First-principles data

2H-MoS2 (P63/mmc) with Nb on 4.17% of the Mo sites (7.7×10²⁰ cm⁻³), bulk layered crystal, periodic array of neutral dopants, at the undoped r2SCAN+rVV10 lattice, no spin-orbit coupling; LAK on r2SCAN+rVV10 geometries (remark: not checked against measurements); energy of the conduction valley at K relative to the band edge (undoped host) 0.039 eV; change on doping in the energy of the conduction valley at K relative to the band edge 0.026 eV
hexagonal MoS₂ (2H, P63/mmc) with 6.25% N occupancy of the S site (2.3×10²¹ N atoms/cm³), bulk layered structure, periodically repeated neutral impurities, r2SCAN+rVV10 lattice of the pure host, spin-orbit coupling not included; LAK on r2SCAN+rVV10 geometries (remark: not checked against measurements; its carriers are neither clearly free nor bound); energy of the conduction valley at K relative to the band edge (undoped host) 0.039 eV; change on doping in the energy of the conduction valley at K relative to the band edge -0.258 eV